Relaxed structures from a DFT study of these cases:
- an N vacancy with added F near the interface of Si3N4 on Si(001)
- an N vacancy near the interface of Si3N4 on Si(001)

They can include metastable forms and reference structures, such as a clean host or a free molecule. Learned potentials proposed many of the starting structures, and made any amorphous part.

A periodic cell (FH18N71Si163, charge +1, net moment 1 μB), relaxed in r2SCAN:
253
Lattice="11.5491 0 0 0 11.5491 0 0.5542 0.4135 28.1478" pbc="T T T"
N 11.372 5.034 0.047
Si 6.564 8.953 0.059
N 6.548 10.643 0.102
H 0.078 5.996 0.234
N 4.019 3.951 0.415
N 4.157 0.247 0.546
Si 9.705 0.463 0.8
Si 9.908 4.553 0.957
Si 9.714 8.463 0.976
Si 2.463 3.482 1.116
Si 5.618 3.803 1.184
Si 2.548 11.539 1.222
Si 2.813 7.731 1.325
Si 5.641 11.425 1.397
Si 5.209 7.828 1.547
Si 9.965 2.369 2.217
Si 2.123 5.668 2.34
Si 9.766 6.375 2.37
Si 5.882 5.797 2.503
Si 9.63 10.202 2.485
Si 5.986 1.925 2.564
Si 2.17 9.649 2.567
Si 2.27 1.822 2.686
Si 5.718 9.684 2.919
Si 8.031 2.154 3.723
Si 0.184 6.041 3.701
Si 0.206 2.139 3.784
Si 7.872 6.033 3.773
Si 0.106 9.874 3.766
Si 3.969 5.758 3.889
Si 4.146 1.921 4.05
Si 7.825 9.838 3.956
Si 3.846 9.724 4.218
Si 0.193 4.092 5.114
Si 7.936 4.061 5.125
Si 0.178 7.911 5.142
Si 0.177 0.211 5.196
Si 7.899 0.257 5.232
Si 7.859 7.87 5.244
Si 4.057 3.911 5.307
Si 3.962 7.688 5.323
Si 4.016 0.11 5.495
Si 9.841 4.032 6.524
Si 9.822 0.158 6.605
Si 2.074 4.006 6.573
Si 6.031 4.005 6.575
Si 2.033 7.822 6.62
Si 5.944 7.816 6.616
Si 9.822 7.834 6.554
Si 2.026 0.178 6.697
Si 6.023 0.163 6.698
Si 9.832 2.123 7.929
Si 9.833 5.921 7.942
Si 2.056 2.126 8.001
Si 5.996 2.119 8.002
Si 2.072 5.904 7.971
Si 5.987 5.903 7.976
Si 2.086 9.739 7.986
Si 5.995 9.732 7.999
Si 9.829 9.739 7.955
Si 4.024 2.12 9.318
Si 7.937 2.111 9.338
Si 4.027 5.919 9.303
Si 7.915 5.907 9.327
Si 4.036 9.738 9.327
Si 11.706 2.113 9.37
Si 11.73 5.894 9.351
Si 0.186 9.707 9.366
Si 7.923 9.703 9.361
Si 4.038 11.696 10.62
Si 7.947 11.693 10.633
Si 11.741 11.681 10.648
Si 4.023 4.035 10.707
Si 7.919 4.025 10.739
Si 4.04 7.803 10.722
Si 11.74 4.024 10.765
Si 7.914 7.771 10.759
Si 11.75 7.775 10.764
Si 5.993 11.706 11.922
Si 9.851 11.64 12.027
Si 2.121 11.702 11.989
Si 2.134 4.035 12.127
Si 5.951 4.033 12.06
Si 9.834 4.026 12.133
Si 9.835 7.729 12.145
Si 2.139 7.775 12.144
Si 5.957 7.77 12.111
Si 9.889 2.033 13.347
Si 5.954 2.052 13.301
Si 6.015 9.807 13.285
Si 2.174 2.053 13.383
Si 9.821 9.701 13.393
Si 2.094 9.792 13.357
Si 2.164 5.879 13.643
Si 5.937 5.858 13.58
Si 9.852 5.863 13.651
Si 7.906 1.973 14.555
Si 4.085 9.916 14.576
Si 11.813 2.024 14.721
Si 4.097 2.061 14.749
Si 7.88 9.689 14.712
Si 11.733 9.714 14.754
Si 7.857 5.802 14.968
Si 4.075 5.845 15.118
Si 11.81 5.844 15.081
Si 4.139 8.131 16.006
Si 7.88 11.674 15.956
Si 7.97 3.69 16.104
Si 4.045 11.712 16.121
Si 11.666 11.66 16.056
Si 7.775 7.828 16.201
Si 0.348 3.752 16.338
Si 11.813 7.913 16.323
Si 4.127 3.665 16.48
H 9.664 9.842 17.069
Si 9.713 0.635 17.326
Si 9.874 3.086 17.359
Si 9.722 8.37 17.354
Si 2.341 8.598 17.406
Si 2.03 11.631 17.397
Si 6.045 11.633 17.4
Si 5.903 8.462 17.533
Si 6.229 3.158 17.615
Si 2.194 3.064 17.874
N 6.084 10.08 18.23
H 1.332 5.48 18.34
N 2.105 10.13 18.311
N 1.777 1.437 18.495
N 6.277 1.498 18.461
N 2.817 7.396 18.57
N 6.614 4.288 18.932
H 6.406 6.663 18.942
N 5.652 7.338 18.85
H 6.854 10.062 18.911
N 9.734 3.853 18.968
F 10.309 6.248 18.987
N 1.124 5.51 19.349
N 3.975 5.023 19.388
Si 4.143 6.725 19.399
Si 1.347 7.353 19.439
Si 9.952 11.239 19.498
Si 9.765 8.776 19.645
N 11.097 9.927 19.573
Si 8.152 4.024 19.68
Si 10.974 4.914 19.655
Si 1.208 10.077 19.824
Si 0.88 1.418 20.017
Si 2.381 4.236 19.952
H 10.171 1.855 20.121
N 10.754 1.026 20.192
Si 6.36 1.653 20.204
Si 5.324 4.276 20.152
N 8.739 10.182 20.218
N 0.804 3.107 20.494
N 1.644 8.618 20.615
N 7.742 2.598 20.662
N 5.046 2.677 20.689
H 4.03 10.439 20.754
N 1.564 11.482 20.833
H 6.225 8.736 20.895
N 9.234 7.813 21.018
N 8.348 5.059 21.073
N 3.868 7.104 21.112
N 10.938 5.21 21.346
N 5.847 0.479 21.461
N 5.628 5.122 21.622
Si 3.018 8.464 21.622
Si 8.354 9.253 21.65
N 2.89 4.404 21.672
H 6.384 5.794 21.651
Si 9.5 6.205 21.724
N 6.612 9.172 21.734
N 3.883 10.165 21.737
Si 11.316 3.549 21.877
Si 8.305 3.593 21.974
Si 4.85 1.774 22.149
Si 4.081 5.678 22.124
N 3.145 1.539 22.331
N 9.839 2.841 22.281
Si 5.72 10.515 22.295
Si 2.562 11.47 22.252
H 11.551 8.795 22.428
Si 2.453 3.105 22.757
H 11.031 11.59 22.795
N 11.314 8.029 23.046
N 0.788 3.022 23.127
N 2.466 8.232 23.139
N 8.951 9.551 23.271
N 9.263 6.455 23.443
N 8.021 3.797 23.673
N 8.237 0.95 23.801
N 5.43 2.021 23.78
Si 9.16 2.414 23.816
N 4.145 5.961 23.84
N 2.123 10.865 23.847
N 10.9 11.529 23.804
Si 1.149 7.499 23.863
Si 9.829 8.102 23.851
N 1.368 5.843 23.976
N 6.048 10.816 23.978
Si 9.235 11.093 24.181
N 3.068 3.535 24.276
H 0.548 5.344 24.302
H 4.414 7.915 24.308
Si 6.603 0.897 24.415
Si 8.371 5.319 24.47
Si 2.677 9.287 24.452
Si 2.785 5.206 24.696
N 4.327 8.841 24.718
Si 11.981 2.769 24.774
N 7.005 6.284 24.836
Si 0.79 11.568 24.789
Si 5.44 5.657 24.939
N 10.285 2.517 25.02
Si 4.44 2.804 25.017
N 1.409 8.424 25.342
Si 5.595 9.774 25.31
N 1.282 1.52 25.507
N 10.106 8.407 25.566
N 5.202 4.156 25.721
N 11.943 4.124 25.819
N 8.805 10.848 25.849
N 9.096 4.877 25.99
N 11.898 10.718 26.147
N 6.582 1.02 26.154
Si 10.31 3.733 26.2
N 3.911 1.753 26.277
N 6.982 8.84 26.257
Si 11.662 9.038 26.277
N 2.787 5.337 26.429
Si 6.741 7.068 26.397
Si 8.816 9.233 26.355
N 5.152 6.536 26.5
N 4.743 10.613 26.494
Si 2.293 1.739 26.923
Si 8.001 0.402 27.024
Si 5.033 0.668 26.976
Si 4.419 5.073 27.018
H 4.1 10.049 27.037
Si 1.389 4.588 27.111
H 10.304 3.257 27.581
N 7.763 6.575 27.64
Si 8.563 5.076 27.659
Si 11.995 11.088 27.831
N 9.035 1.34 27.891
N 2.033 3.202 27.905
H 8.344 7.307 28.04
H 2.995 8.324 28.038
N 11.601 9.255 28.032
N 2.035 11.902 27.976
H 7.742 2.975 28.11
N 7.389 3.939 28.143
N 8.838 8.995 28.06

A periodic cell (FH18N71Si163), relaxed in r2SCAN:
253
Lattice="11.5491 0 0 0 11.5491 0 0.5542 0.4135 28.1478" pbc="T T T"
N 6.841 3.512 0.008
N 11.376 5.028 0.052
Si 6.579 8.936 0.06
N 6.582 10.624 0.136
H 0.069 5.997 0.224
N 4.025 3.956 0.432
N 4.171 0.226 0.572
Si 9.725 0.458 0.802
Si 9.912 4.544 0.957
Si 9.73 8.455 0.974
Si 2.468 3.482 1.124
Si 5.624 3.795 1.193
Si 2.56 11.529 1.238
Si 2.817 7.73 1.324
Si 5.657 11.409 1.416
Si 5.213 7.824 1.548
Si 9.972 2.367 2.218
Si 2.122 5.669 2.338
Si 9.772 6.371 2.368
Si 5.884 5.795 2.504
Si 9.637 10.197 2.481
Si 5.99 1.919 2.571
Si 2.171 9.643 2.575
Si 2.273 1.822 2.69
Si 5.721 9.67 2.932
Si 8.036 2.159 3.721
Si 0.185 6.046 3.7
Si 0.209 2.144 3.787
Si 7.875 6.039 3.768
Si 0.106 9.877 3.768
Si 3.965 5.763 3.885
Si 7.831 9.84 3.953
Si 4.146 1.926 4.052
Si 3.844 9.726 4.223
Si 0.19 4.1 5.115
Si 7.934 4.07 5.119
Si 0.173 7.916 5.141
Si 0.173 0.218 5.194
Si 7.897 0.264 5.224
Si 7.858 7.875 5.241
Si 4.049 3.919 5.303
Si 3.953 7.69 5.321
Si 4.008 0.116 5.493
Si 9.835 4.047 6.52
Si 9.815 0.17 6.599
Si 2.068 4.02 6.573
Si 6.023 4.019 6.563
Si 2.026 7.833 6.62
Si 5.936 7.826 6.603
Si 9.816 7.845 6.552
Si 2.018 0.191 6.694
Si 6.017 0.175 6.685
Si 9.82 2.137 7.921
Si 9.821 5.936 7.94
Si 9.817 9.754 7.947
Si 2.045 2.14 7.997
Si 5.983 2.134 7.985
Si 2.061 5.92 7.972
Si 5.973 5.917 7.963
Si 5.981 9.745 7.979
Si 2.075 9.755 7.983
Si 4.017 2.139 9.305
Si 7.917 2.131 9.32
Si 4.019 5.942 9.298
Si 7.894 5.927 9.312
Si 11.716 5.917 9.349
Si 7.901 9.72 9.339
Si 4.03 9.762 9.315
Si 11.692 2.135 9.361
Si 11.721 9.731 9.358
Si 4.03 0.171 10.611
Si 7.915 0.161 10.604
Si 11.723 0.157 10.639
Si 7.893 4.046 10.72
Si 4.012 4.052 10.694
Si 4.028 7.833 10.711
Si 7.879 7.795 10.737
Si 11.722 4.045 10.757
Si 11.729 7.804 10.757
Si 5.981 0.189 11.922
Si 2.11 0.184 11.97
Si 9.81 11.662 11.99
Si 2.122 4.058 12.108
Si 5.934 4.058 12.053
Si 9.802 4.052 12.108
Si 2.127 7.813 12.127
Si 5.937 7.808 12.112
Si 9.793 7.757 12.115
Si 5.94 2.085 13.307
Si 9.839 2.051 13.304
Si 2.074 9.832 13.343
Si 5.988 9.848 13.297
Si 2.161 2.08 13.367
Si 9.771 9.732 13.356
Si 2.157 5.914 13.606
Si 5.906 5.889 13.569
Si 9.812 5.896 13.613
Si 7.89 2.021 14.573
Si 11.761 2.035 14.647
Si 4.053 9.976 14.588
Si 7.861 9.749 14.723
Si 11.68 9.74 14.697
Si 4.081 2.119 14.75
Si 7.824 5.838 14.953
Si 11.782 5.89 14.996
Si 4.049 5.88 15.11
Si 4.114 8.175 15.995
Si 7.86 11.735 15.991
Si 11.604 11.68 15.994
Si 7.936 3.745 16.131
Si 4.002 11.781 16.134
Si 11.842 3.799 16.183
Si 7.753 7.867 16.184
Si 11.818 7.942 16.239
Si 4.062 3.717 16.489
H 9.634 9.79 17.156
Si 9.708 0.717 17.346
Si 9.733 8.297 17.327
Si 9.899 3.242 17.35
Si 2.32 8.604 17.395
Si 1.939 11.676 17.353
Si 6.003 11.708 17.424
Si 5.881 8.523 17.514
Si 6.2 3.239 17.667
Si 1.988 3.186 17.757
N 6.057 10.136 18.227
N 2.071 10.161 18.262
N 1.515 1.499 18.366
N 6.228 1.568 18.501
N 2.769 7.405 18.561
N 5.635 7.389 18.821
N 9.892 4.193 18.901
H 6.366 6.681 18.855
H 6.84 10.101 18.893
N 6.722 4.358 18.965
H 11.591 7.514 19.035
N 4.121 5.035 19.391
Si 4.131 6.755 19.368
N 11.11 9.898 19.526
Si 9.937 11.179 19.47
Si 1.387 7.18 19.57
Si 9.827 8.701 19.634
Si 8.303 4.1 19.655
N 1.263 5.497 19.659
Si 1.222 10.081 19.797
Si 2.598 4.242 19.863
Si 11.376 4.57 19.872
Si 0.783 1.415 19.962
F 3.137 2.657 19.966
Si 6.492 1.708 20.235
N 8.743 10.084 20.163
N 10.695 0.915 20.276
Si 5.493 4.394 20.251
H 10.052 1.696 20.371
N 7.979 2.564 20.533
N 0.556 3.076 20.495
N 1.653 8.636 20.593
H 4.065 10.464 20.735
N 1.597 11.529 20.783
N 5.396 2.833 20.928
H 6.232 8.756 20.878
N 9.287 7.752 21.017
N 8.375 5.029 21.113
N 3.84 7.13 21.084
N 5.93 0.503 21.479
N 10.92 5.117 21.466
Si 3.013 8.5 21.594
Si 8.376 9.204 21.624
N 2.962 4.435 21.71
N 5.69 5.33 21.677
H 6.337 6.105 21.69
N 6.629 9.162 21.728
N 3.91 10.196 21.719
Si 9.543 6.15 21.755
Si 8.364 3.539 21.957
Si 11.281 3.475 21.999
Si 4.075 5.729 22.141
Si 4.959 1.807 22.206
Si 2.601 11.518 22.214
Si 5.755 10.527 22.288
N 3.247 1.555 22.364
N 9.839 2.721 22.358
H 11.558 8.745 22.381
Si 2.535 3.129 22.759
H 11.03 11.598 22.805
N 11.331 8.017 23.045
N 0.855 2.959 23.142
N 2.483 8.246 23.121
N 8.965 9.531 23.256
N 9.271 6.445 23.465
N 8.037 3.78 23.669
Si 9.845 8.087 23.848
N 2.139 10.887 23.819
N 10.911 11.511 23.815
N 8.241 0.926 23.854
N 5.472 2.016 23.858
Si 9.145 2.392 23.881
N 4.146 5.987 23.872
Si 1.174 7.504 23.851
N 1.383 5.85 23.997
N 6.062 10.802 23.988
Si 9.25 11.069 24.189
N 3.088 3.537 24.317
H 0.549 5.353 24.274
H 4.4 7.911 24.33
Si 2.686 9.308 24.426
Si 6.614 0.872 24.462
Si 8.373 5.305 24.47
Si 2.795 5.21 24.715
N 4.326 8.844 24.727
Si 12.019 2.753 24.791
Si 0.811 11.563 24.782
N 7.015 6.276 24.857
N 10.315 2.503 25.047
Si 5.444 5.665 24.952
Si 4.46 2.807 25.057
N 1.428 8.436 25.328
Si 5.6 9.764 25.315
N 1.304 1.505 25.534
N 10.126 8.396 25.565
N 11.968 4.119 25.821
N 5.216 4.167 25.751
N 8.829 10.827 25.866
N 9.102 4.853 25.996
N 11.924 10.714 26.147
N 6.599 0.992 26.198
Si 10.337 3.73 26.21
N 3.932 1.753 26.318
N 6.998 8.83 26.272
Si 11.682 9.036 26.267
Si 6.755 7.059 26.412
Si 8.836 9.212 26.361
N 2.797 5.348 26.453
N 5.162 6.548 26.523
N 4.765 10.598 26.518
Si 2.309 1.732 26.942
Si 5.045 0.653 27.002
Si 4.429 5.087 27.036
H 4.085 10.043 27.02
Si 8.023 11.928 27.046
Si 1.403 4.586 27.119
H 10.346 3.268 27.598
Si 8.569 5.058 27.661
N 7.775 6.56 27.655
Si 12.014 11.08 27.829
N 9.053 1.335 27.897
N 2.04 3.2 27.919
H 2.996 8.329 28.039
N 11.615 9.249 28.029
N 2.051 11.894 27.993
H 7.746 2.961 28.12
H 8.362 7.287 28.054
N 8.854 8.972 28.066

A periodic cell (FH18N71Si163, charge +2), relaxed in HSE06:
253
Lattice="11.5491 0 0 0 11.5491 0 0.5542 0.4135 28.1478" pbc="T T T"
N 6.84 3.531 0.016
N 11.383 5.017 0.075
Si 6.567 8.953 0.067
N 6.545 10.641 0.115
H 0.059 5.992 0.228
N 4.029 3.954 0.449
N 4.157 0.241 0.568
Si 9.704 0.462 0.804
Si 9.919 4.542 0.979
Si 9.722 8.471 0.977
Si 2.473 3.485 1.14
Si 5.628 3.805 1.209
Si 2.55 11.536 1.24
Si 2.823 7.732 1.347
Si 5.641 11.421 1.413
Si 5.214 7.83 1.566
Si 9.967 2.364 2.224
Si 2.129 5.669 2.349
Si 9.776 6.381 2.372
Si 5.891 5.801 2.515
Si 9.636 10.208 2.487
Si 5.99 1.922 2.575
Si 2.178 9.649 2.583
Si 2.272 1.82 2.7
Si 5.723 9.683 2.933
Si 8.037 2.155 3.726
Si 0.191 6.047 3.703
Si 0.207 2.142 3.79
Si 7.883 6.041 3.775
Si 0.11 9.88 3.768
Si 3.973 5.765 3.892
Si 7.833 9.844 3.957
Si 4.15 1.925 4.057
Si 3.85 9.731 4.229
Si 0.194 4.099 5.112
Si 7.941 4.068 5.119
Si 0.182 7.918 5.139
Si 0.179 0.216 5.196
Si 7.906 0.263 5.229
Si 7.865 7.877 5.242
Si 4.058 3.918 5.304
Si 3.966 7.692 5.322
Si 4.019 0.117 5.5
Si 9.842 4.041 6.517
Si 9.826 7.842 6.549
Si 9.824 0.165 6.6
Si 2.075 4.016 6.566
Si 6.034 4.013 6.561
Si 2.036 7.833 6.615
Si 5.949 7.825 6.608
Si 2.026 0.189 6.693
Si 6.029 0.172 6.689
Si 9.833 2.132 7.917
Si 9.832 5.93 7.932
Si 9.83 9.748 7.944
Si 2.057 2.138 7.99
Si 5.999 2.13 7.984
Si 2.073 5.915 7.961
Si 5.987 5.909 7.96
Si 5.999 9.743 7.986
Si 2.088 9.752 7.978
Si 4.029 2.13 9.296
Si 7.935 2.123 9.317
Si 4.03 5.932 9.286
Si 7.91 5.913 9.308
Si 11.729 5.909 9.336
Si 7.924 9.713 9.346
Si 4.042 9.754 9.311
Si 11.705 2.128 9.354
Si 0.185 9.723 9.351
Si 4.046 0.164 10.602
Si 7.947 0.159 10.609
Si 11.74 11.699 10.628
Si 4.028 4.043 10.68
Si 7.919 4.032 10.719
Si 11.74 4.038 10.744
Si 4.042 7.82 10.699
Si 7.895 7.778 10.731
Si 11.744 7.792 10.743
Si 6 11.72 11.905
Si 5.951 4.047 12.036
Si 2.125 11.717 11.959
Si 9.847 11.661 12.001
Si 2.139 4.047 12.092
Si 9.833 4.039 12.109
Si 9.813 7.737 12.101
Si 2.14 7.798 12.109
Si 5.949 7.794 12.099
Si 2.182 2.07 13.349
Si 5.977 2.07 13.278
Si 9.885 2.052 13.331
Si 9.784 9.711 13.334
Si 2.088 9.812 13.326
Si 6.005 9.833 13.282
Si 2.177 5.897 13.588
Si 5.933 5.871 13.551
Si 9.834 5.88 13.61
Si 7.915 2.015 14.558
Si 4.066 9.947 14.566
Si 11.825 2 14.692
Si 4.11 2.063 14.705
Si 7.878 9.732 14.7
Si 11.693 9.695 14.665
Si 7.846 5.835 14.94
Si 11.815 5.885 14.991
Si 4.068 5.878 15.08
Si 4.15 8.156 15.99
Si 11.595 11.61 15.983
Si 7.865 11.722 15.954
Si 7.953 3.741 16.109
Si 4.004 11.751 16.121
Si 11.808 3.809 16.24
Si 7.782 7.862 16.166
Si 11.837 7.924 16.236
Si 4.143 3.684 16.418
H 9.662 9.788 17.157
Si 9.704 0.668 17.326
Si 9.752 8.29 17.319
Si 1.925 11.553 17.331
Si 9.871 3.18 17.375
Si 2.346 8.571 17.377
Si 6.021 11.71 17.393
Si 2.045 2.846 17.506
Si 5.927 8.546 17.493
Si 6.242 3.215 17.657
N 6.089 10.154 18.197
N 2.083 10.096 18.276
N 1.503 1.389 18.361
N 6.259 1.565 18.474
N 2.819 7.402 18.571
N 9.867 4.136 18.919
H 6.435 6.777 18.933
N 5.7 7.472 18.853
H 11.62 7.489 18.946
H 6.861 10.122 18.872
N 6.711 4.356 18.953
F 2.724 3.205 19.252
N 4.151 5.159 19.43
Si 4.209 6.871 19.41
Si 9.92 11.142 19.448
Si 1.401 7.183 19.508
N 11.101 9.866 19.514
N 1.269 5.444 19.555
Si 9.799 8.685 19.631
Si 8.277 4.099 19.686
Si 1.207 10.034 19.797
Si 11.349 4.509 19.866
Si 0.724 1.359 19.975
Si 2.674 4.614 20.099
N 8.73 10.061 20.139
Si 6.419 1.714 20.214
Si 5.492 4.383 20.233
N 10.647 0.879 20.276
H 10.012 1.654 20.436
N 0.53 3.031 20.498
N 7.86 2.611 20.597
N 1.646 8.579 20.589
H 4.035 10.473 20.736
N 5.188 2.792 20.78
N 1.565 11.494 20.772
H 6.242 8.811 20.851
N 9.281 7.753 21.019
N 8.385 5.045 21.125
N 3.899 7.168 21.132
N 10.939 5.118 21.433
N 5.873 0.524 21.458
Si 3.002 8.512 21.62
Si 8.372 9.21 21.629
N 5.717 5.26 21.688
N 6.625 9.203 21.711
N 3.879 10.208 21.717
N 3.001 4.464 21.764
H 6.485 5.906 21.771
Si 9.559 6.165 21.767
Si 11.254 3.468 22.002
Si 8.336 3.567 21.994
Si 4.895 1.814 22.171
Si 4.169 5.779 22.204
Si 2.563 11.51 22.215
N 3.174 1.584 22.282
N 9.809 2.731 22.35
Si 5.739 10.546 22.291
H 11.556 8.753 22.422
Si 2.498 3.126 22.793
H 11.009 11.603 22.811
N 11.32 7.993 23.044
N 2.463 8.257 23.134
N 0.83 2.994 23.151
N 8.968 9.541 23.246
N 9.271 6.448 23.47
N 8.033 3.798 23.692
N 8.223 0.941 23.848
N 5.431 2.02 23.814
N 2.116 10.903 23.812
N 10.89 11.536 23.819
Si 9.134 2.4 23.894
N 4.176 6.001 23.905
Si 1.162 7.506 23.876
Si 9.838 8.097 23.857
N 1.404 5.854 24.011
N 6.045 10.814 23.98
Si 9.231 11.081 24.193
N 3.09 3.548 24.313
Si 6.592 0.883 24.449
H 0.593 5.358 24.361
H 4.382 7.924 24.352
Si 2.669 9.325 24.439
Si 8.384 5.319 24.501
Si 2.813 5.22 24.741
N 4.31 8.865 24.725
Si 12.006 2.772 24.809
Si 0.789 11.584 24.789
N 7.025 6.285 24.881
N 10.307 2.535 25.047
Si 5.465 5.666 25
Si 4.454 2.804 25.06
N 1.407 8.458 25.329
Si 5.593 9.775 25.323
N 1.302 1.52 25.527
N 10.11 8.423 25.563
N 11.968 4.136 25.833
N 5.206 4.162 25.756
N 8.798 10.84 25.856
N 9.111 4.875 26.017
N 11.909 10.735 26.149
N 6.577 1.011 26.178
Si 10.336 3.746 26.233
N 3.921 1.749 26.305
N 6.985 8.841 26.274
Si 11.66 9.061 26.273
Si 6.761 7.073 26.439
Si 8.818 9.231 26.367
N 2.803 5.348 26.468
N 5.175 6.535 26.545
N 4.749 10.609 26.512
Si 5.037 0.657 27.005
Si 2.305 1.736 26.951
H 4.089 10.046 27.031
Si 8.001 11.943 27.041
Si 1.407 4.585 27.14
Si 4.43 5.076 27.06
H 10.341 3.254 27.612
Si 8.573 5.075 27.686
N 7.788 6.582 27.675
Si 11.997 11.096 27.837
N 9.038 1.336 27.892
N 2.052 3.201 27.924
N 11.598 9.271 28.025
N 2.036 11.902 27.996
H 7.74 2.981 28.122
H 8.371 7.312 28.071
H 3.006 8.33 28.061
N 8.841 8.999 28.068
